Simulation summary

SiCl adsorbed on (112)-oriented, Si-terminated tetragonal WSi$_{2}$ after prior adsorption of 14.5 O atoms/nm², simulation cell of 1.24 nm² in the surface plane by rev-vdW-DF2 (remark: the surface itself rearranges; the layer rearranges into a higher form than its reference, and a lower one may exist; the layer has a lower arrangement that the search missed; may include a further rebuilding of the surface) => minimum Si-Si bond length between adsorbate and surface 2.33 Å, d(Si_ads–W_surf), shortest 2.44 Å, Si–Cl bond length in the adsorbate 2.06 Å
SiH$_{2}$I adsorbate on tetragonal MoSi$_{2}$(112) (Si termination) precovered with PF$_{3}$ at 4.0 nm⁻², simulation cell of 1.24 nm² in the surface plane by rev-vdW-DF2 (remark: the surface itself rearranges; the layer rearranges into a lower form than its reference; an adsorbed state may be short-lived; the layer has a lower arrangement that the search missed; the search may have missed a lower arrangement of the layer) => minimum Si-Si bond length between adsorbate and surface 2.37 Å, maximum Si-H bond length within the adsorbate 1.50 Å, Si–I bond length in the adsorbate 2.47 Å
atomic Si adsorbed on Ru/Si-terminated CsCl-type RuSi(110) precovered with 6.2 P per nm², simulation cell of 0.97 nm² in the surface plane by rev-vdW-DF2 => minimum Si-Si bond length between adsorbate and surface 2.32 Å, d(Si_ads–Ru_surf), shortest 2.57 Å
SiH3 adsorbed on Si-terminated C54-TiSi2(111) precovered with 3.9 (Cp) per nm², simulation cell of 1.82 nm² in the surface plane by rev-vdW-DF2 (remark: the surface itself rearranges; the layer has a lower arrangement that the search missed) => minimum Si-Si bond length between adsorbate and surface 2.36 Å, d(Si_ads–Ti_surf), shortest 2.53 Å, d(H_ads–Ti_surf), shortest 1.81 Å, maximum Si-H bond length within the adsorbate 1.73 Å
adsorbed SiH$_{3}$ on the silicon-terminated (10$\bar{1}$2) surface of TaSi$_{2}$ already bearing 7.9 CH$_{3}$O per square nanometer, simulation cell of 1.53 nm² in the surface plane by rev-vdW-DF2 (remark: the surface itself rearranges; the layer rearranges into a lower form than its reference; the layer has a lower arrangement that the search missed; the search may have missed a lower arrangement of the layer; may include a further rebuilding of the surface) => minimum Si-Si bond length between adsorbate and surface 2.39 Å, maximum Si-H bond length within the adsorbate 1.51 Å
SiH3 adsorbed on Ni/Si-terminated NiSi(111) precovered with 1.9 (EtCp) per nm², 1.54 nm² cell by rev-vdW-DF2 => minimum Si-Si bond length between adsorbate and surface 2.35 Å, Si–H bond length in the adsorbate 1.50 Å
SiH$_{3}$SiH$_{2}$ on the Si-terminated CoSi$_{2}$(111) surface bearing 3.4 acetylacetonate ligands per nm², 1.49 nm² cell, acac: acetylacetonate by rev-vdW-DF2 (remark: the surface itself rearranges; the layer has a lower arrangement that the search missed) => minimum Si-Si bond length between adsorbate and surface 2.35 Å, maximum Si-H bond length within the adsorbate 1.52 Å, Si–Si bond length in the adsorbate 2.35 Å